First-principles data

rev-vdW-DF2 gives the band of the Si-O stretch of O bonded to Hf and Si (mixed with the Hf-O stretch of O bonded to Hf and Si; one mode per cell) at the reacting site after the step O-HfCl3* + tBuOH → O-HfCl2(OtBu)* + HCl (earlier: HfCl4 binds at O-H and loses Cl as HCl) on hydroxylated α-cristobalite SiO2(101) (single silanols, 4.9 OH/nm²) (1.6 nm² surface cell) (remark: not checked against measurements; the product may have lower forms) an IR intensity per cell with the field normal to the surface of 200 km/mol.